First-principles data

Formula, Symmetry, Case, Functional, Remark, Result
pyrite-type nickel disulfide, -, -, DFT (PBEsol), -, N(E) within ~0.4 eV of EF 0.698 states/eV per atom
tetragonal ZrGeSb, #129, "neutral V_{Zr} defect, 24-atom simulation cell", DFT (LDA), -, N(E) within ~0.4 eV of EF 0.454 states/eV per atom
rhombohedral GST124, #166, "In_{Ge} defect, 1 in every 4 substituted", DFT (PBEsol), -, N(E) within ~0.4 eV of EF 0.447 states/eV per atom
trigonal MoWTaN3, #156, -, optB88-vdW, -, N(E) within ~0.4 eV of EF 0.477 states/eV per atom
tetragonal SiGeC2, #123, -, r2SCAN+rVV10, -, N(E) within ~0.4 eV of EF 0.228 states/eV per atom
hexagonal MoW2N3, #187, "neutral V_{Mo} defect, 24-atom simulation cell", DFT (PBEsol), -, N(E) within ~0.4 eV of EF 0.450 states/eV per atom
SbNbS4, P-6m2, "Ti substituting for Nb, 1 in 4", DFT (r2SCAN), -, N(E) within ~0.4 eV of EF 0.403 states/eV per atom; electron spin polarization in an energy window around EF 5.40 %; M_tot per cell 2.373 Bohr magnetons; largest atomic spin magnetic moment 0.430 Bohr magnetons
L12 Ir3Ta, #221, "neutral V_{Ta} defect, 32-atom simulation cell", DFT (r2SCAN), -, N(E) within ~0.4 eV of EF 0.598 states/eV per atom
cubic niobium-tin, -, -, AM05, doubtful, N(E) within ~0.4 eV of EF 1.064 states/eV per atom
cubic CuIrBeLi, #216, -, RPBE, -, N(E) within ~0.4 eV of EF 0.262 states/eV per atom
Hf2CN, R-3m, "neutral C vacancy, 28-atom cell", DFT (r2SCAN), -, N(E) within ~0.4 eV of EF 0.238 states/eV per atom
rhombohedral TiHfC2, #166, "O_{C} defect, 1 in every 14 substituted", DFT (PBE), -, N(E) within ~0.4 eV of EF 0.172 states/eV per atom
cubic Al4RhRu3, #229, "Pt_{Rh} defect, 1 in every 4 substituted", DFT (r2SCAN), -, N(E) within ~0.4 eV of EF 0.605 states/eV per atom
cubic manganese disulfide, #227, "Cr_{Mn} defect, x_Cr = 12.5%", DFT (PBE), -, N(E) within ~0.4 eV of EF 0.393 states/eV per atom; M_tot per cell 22.32 Bohr magnetons; largest atomic spin magnetic moment 2.914 Bohr magnetons
WC-type NbN, P-6m2, -, DFT (r2SCAN), -, N(E) within ~0.4 eV of EF 0.100 states/eV per atom
tetragonal Pb8AuLiRh2, #89, -, PBE+rVV10L, -, N(E) within ~0.4 eV of EF 0.501 states/eV per atom
L10 PtPd, #123, -, DFT (PBEsol), doubtful, N(E) within ~0.4 eV of EF 1.526 states/eV per atom
monoclinic Cd3Ni3S4, #6, "P_{S} defect (next to 1 Ni), x_P = 25%", optB88-vdW, -, N(E) within ~0.4 eV of EF 0.477 states/eV per atom
hexagonal NiHf6Sb2, #189, "Bi_{Sb} defect, x_Bi = 25%", DFT (PBE), -, N(E) within ~0.4 eV of EF 0.617 states/eV per atom
rhombohedral Pd4SiGe3, #146, -, DFT (r2SCAN), "doubtful: the average over energy may be far from the value at the Fermi level itself, and can even change the other way", N(E) within ~0.4 eV of EF 0.360 states/eV per atom
hexagonal Al3InC3, #187, "neutral Al_{i} defect, 28-atom simulation cell", DFT (r2SCAN), -, N(E) within ~0.4 eV of EF 0.124 states/eV per atom
tetragonal Zr4CuLiS8, #119, "neutral Cu_{S} defect (next to 1 Li and 3 Zr), 28-atom simulation cell", DFT (r2SCAN), -, N(E) within ~0.4 eV of EF 0.418 states/eV per atom
monoclinic NbTaPdS6, #8, "neutral S_{i} defect, 27-atom simulation cell", DFT (LDA), -, N(E) within ~0.4 eV of EF 0.204 states/eV per atom
A15 trivanadium silicide, -, "neutral vanadium-on-silicon antisite defect, 32-atom simulation cell", DFT (r2SCAN), -, N(E) within ~0.4 eV of EF 1.103 states/eV per atom